First-principles data

We ran DFT-r2SCAN on PtAu14In (Amm2) and found that its density of states at the Fermi level is 0.29 per eV per atom.
When Ga2ZnAu4 (No. 166) is calculated with DFT-r2SCAN, the density of states at the Fermi level is 0.26 per eV per atom.
We ran r2SCAN+rVV10 on BaSbP (No. 11) and found that its density of states at the Fermi level is 0.31 per eV per atom.
When Bi2InFr (No. 15) is calculated with r2SCAN+rVV10, the density of states at the Fermi level is 0.044 per eV per atom.
We ran DFT-r2SCAN on Mg6Zn5 (C2/m) and found that its density of states at the Fermi level is 0.31 per eV per atom.
When TiAg3S4 (No. 121) is calculated with DFT-r2SCAN, the density of states at the Fermi level is 0.72 per eV per atom.
When Sn3Y8SbTe4 (No. 166) is calculated with r2SCAN+rVV10, the density of states at the Fermi level is 0.19 per eV per atom.
We ran DFT-r2SCAN on Al2Pd9Fe (No. 123) and found that its density of states at the Fermi level is 0.69 per eV per atom.